First-principles data

DFT-r2SCAN run on trigonal Ba3FeSn2O9 in P-3m1, strontium at the barium position (Sr_Ba) (site 2 of 2), 1-in-9 replacement finished: lattice constant a = 5.742 Å, lattice constant c = 7.047 Å, mean distance from the doped site to its 12 nearest neighbours = 2.832 Å, change in volume per atom = -0.669 %
PBEsol+DMFT run on tetragonal Co2PtRh12 in I4/m finished: largest lasting moment of a d shell in the paramagnet = 1.068 μB, largest instantaneous moment of a d shell = 1.780 μB, mass enhancement of the quasiparticles = 1.615
DFT-PBEsol run on IrCo, (010)-oriented film, approximately 8 Å in thickness, {0001}-oriented in the parent hexagonal frame, nickel in place of the outermost cobalt finished: net moment = 0.44 μB/atom
r²SCAN+D4 run on rhombohedral In7GaAs5Sb3 in R3m, neutral gallium antisite on the indium site (Ga_In) (site 1 of 7), 48-atom host supercell, chemical potentials taken from the elemental phases (remark: doubtful: it includes the strain energy of another functional's geometry) finished: defect formation energy = 0.21 eV
MS1 run on hexagonal Sc6MnAs2 in P-62m, neutral interstitial oxygen atom (O_i), 27-atom host supercell, chemical potentials taken from the elemental phases (remark: doubtful: it includes the strain energy of another functional's geometry) finished: defect formation energy = -5.15 eV
PET-OMat-S (machine-learned potential) run on Sc6PtCu5 in Cmmm, (010) surface, 6.8 Å film finished: surface energy = 1.21 J/m2
r²SCAN+rVV10 run on cubic Ra2PbTeO6 in Fm-3m finished: volume = 16.6 Å³/atom
DFT-HSE06 run on tetragonal CuAu3In8 in P422 finished: energy of formation = -0.16 eV/atom